DFT results

At the DFT-r2SCAN level, Ge1 Pt1 Si1 Ti1 [Pmn2$_{1}$] shows a mass per unit volume of 8.900 g/cc, a mean NN distance of 2.526 angstrom, a lattice parameter a of 3.630 angstrom, a b of 5.607 angstrom, a length of lattice vector c of 6.301 angstrom and an avg. NN distance at the Ti site (10 neighbors) of 2.744 angstrom.
At the DFT-PBEsol level, Hf2 N3 W1 [I4/mmm] shows a mass per unit volume of 14.74 g/cc, a mean NN distance of 2.176 angstrom, a lattice parameter a of 3.135 angstrom, a length of lattice vector c of 13.36 angstrom and an avg. NN distance at the W site (6 neighbors) of 2.231 angstrom.
According to DFT-r2SCAN, Cu3 Na1 Se2 [P$\bar{3}$m1] has a mass per unit volume of 4.561 g/cc, a mean NN distance of 2.452 angstrom, a lattice parameter a of 5.053 angstrom and an avg. NN distance at the Na site (6 neighbors) of 3.183 angstrom.
At the DFT-r2SCAN level, WMoRu2 [Cmmm] shows a mass per unit volume of 13.65 g/cc, a mean NN distance of 2.733 angstrom, a lattice parameter a of 5.549 angstrom, a b of 7.606 angstrom, a length of lattice vector c of 2.778 angstrom and an avg. NN distance at the Ru site (12 neighbors) of 2.747 angstrom.
According to DFT-r2SCAN, Fe5 Ge2 Mo1 [P$\bar{4}$m2] has a mass per unit volume of 8.284 g/cc, a mean NN distance of 2.415 angstrom, a lattice parameter a of 4.654 angstrom, a length of lattice vector c of 4.817 angstrom, an average bond length from Fe to its 14 closest atoms of 2.736 angstrom and an average bond length from Mo to its 14 closest atoms of 2.739 angstrom.
At the r²SCAN+D3(BJ) level, HfSeTe [P63mc] shows a mass per unit volume of 7.463 g/cc, a mean NN distance of 2.740 angstrom, a lattice parameter a of 3.867 angstrom, a length of lattice vector c of 13.23 angstrom and an avg. NN distance at the Hf site (6 neighbors) of 2.776 angstrom.
According to DFT-r2SCAN, Ca2 Cu3 Ga1 [Cm] has a mass per unit volume of 5.002 g/cc, a mean NN distance of 2.673 angstrom, a lattice parameter a of 9.987 angstrom, a b of 4.385 angstrom, a length of lattice vector c of 7.121 angstrom and an angle between the a and c axes of the conventional cell of 133.5 deg.
According to DFT-r2SCAN, C1 O1 Ta2 [P4/mmm] has a mass per unit volume of 14.62 g/cc, a mean NN distance of 2.217 angstrom, an average bond length from C to its 6 closest atoms of 2.229 angstrom and an average bond length from O to its 6 closest atoms of 2.229 angstrom.